We ran PBEsol on KAg$_2$Cl$_3$ in Immm, #71 and found that its hole mass (harmonic mean over directions) is 0.995 m_e, its shear modulus (Hill average) is 6.95 GPa, its Young's modulus (Hill average) is 19.21 GPa, its Poisson's ratio (Hill average) is 0.381 and its longitudinal speed of sound in a polycrystal is 2.991 km/s.
We ran LDA on SbSeI in P6$_3$mc, #186 and found that its hole mass (harmonic mean over directions) is 0.655 m_e.
We ran r2SCAN on AlGaSe$_5$ in I$\bar{4}$, #82 (remark: doubtful) and found that its hole mass (harmonic mean over directions) is 0.723 m_e.
When Mg$_2$ZrO$_4$ in C2/m, #12 is calculated with LDA, the hole mass (harmonic mean over directions) is 0.923 m_e.
When Pb$_5$SeTe$_4$ in C2/m, #12 is calculated with LDA (remark: doubtful), the hole mass (harmonic mean over directions) is 0.095 m_e.
When GaSnIO$_6$ in P312, #149 is calculated with HLE17, the hole mass (harmonic mean over directions) is 0.602 m_e.
We ran r2SCAN on Cu3NbS3Se in R3m and found that its hole mass (harmonic mean over directions) is 0.741 m_e.
When LaAgSe$_2$ in P2/m, #10 is calculated with vdW-DF2, the hole mass (harmonic mean over directions) is 0.489 m_e.